[PET-OMAD-S (machine-learned potential)] beta-cristobalite SiO₂ [I4̄2d], biaxially strained by +0.5% in the (001) plane: strain energy = 0.091 meV atom⁻¹, mean in-plane stress (negative in compression) = 0.194 GPa
[DFT-LDA] InAlN2 [P3m1], +1.5% biaxial strain in the (0001) plane, other dimensions held: strain energy = 6.623 meV atom⁻¹, mean in-plane stress (negative in compression) = 5.584 GPa